formula & space group & system & method & result \\
\hline
LaCoIrGe$_{2}$ & I$\bar{4}$m2, tetragonal & - & DFT-r2SCAN & length of lattice vector a 4.111 angstrom; cell length c 10.63 angstrom \\
BaPd$_{2}$Sb$_{2}$ & P4/nmm, tetragonal & - & DFT-r2SCAN & length of lattice vector a 4.772 angstrom; cell length c 10.78 angstrom \\
CuCo$_{2}$As$_{2}$O$_{8}$ & P$\bar{1}$, triclinic & - & DFT-HSE06 & length of lattice vector a 5.068 angstrom; unit-cell edge length b 5.343 angstrom; cell length c 6.716 angstrom; ρ 4.794 g/cm³; mean distance to the closest neighbouring atom 1.747 angstrom; shortest nearest-neighbor distance 1.660 angstrom \\
InAsS$_{4}$ & I$\bar{4}$, tetragonal & point defect Cd$_{\mathrm{In}}$, 1 in 5 & DFT-r2SCAN & length of lattice vector a 5.792 angstrom; cell length c 9.358 angstrom; doped-site bond distance d$_{avg}$, averaged over the 4 nearest neighbours 2.550 angstrom; ΔV/V (per-atom volumes) -0.574 % \\
Tl$_{4}$PbTe$_{3}$ & I4/mcm, tetragonal & point defect Sb$_{\mathrm{Te}}$ (10-fold site), 16.7% Sb & DFT-r2SCAN & length of lattice vector a 8.867 angstrom; cell length c 13.38 angstrom; doped-site bond distance d$_{avg}$, averaged over the 10 nearest neighbours 3.526 angstrom; ΔV/V (per-atom volumes) -1.503 % \\
Co3Ag2 & P3m1 & Ni substituting for Co (site 5 of 6), 16.7% Ni & DFT-r2SCAN & length of lattice vector a 2.673 angstrom; cell length c 21.80 angstrom; doped-site bond distance d$_{avg}$, averaged over the 12 nearest neighbours 2.632 angstrom; ΔV/V (per-atom volumes) -0.326 % \\
HfTiS$_{3}$Se & P$\bar{1}$, triclinic & point defect Y$_{\mathrm{Hf}}$ (site 1 of 2), 1 in 4 & r2SCAN+D3(BJ) & length of lattice vector a 3.602 angstrom; unit-cell edge length b 6.248 angstrom; cell length c 12.04 angstrom; doped-site bond distance d$_{avg}$, averaged over the 6 nearest neighbours 2.647 angstrom; ΔV/V (per-atom volumes) -0.023 % \\
Zr3Pd12In & P4/mmm & Cd substituting for Pd (site 3 of 5), 1 in 24 & DFT-r2SCAN & length of lattice vector a 4.038 angstrom; cell length c 15.83 angstrom; doped-site bond distance d$_{avg}$, averaged over the 12 nearest neighbours 2.830 angstrom; ΔV/V (per-atom volumes) 0.989 % \\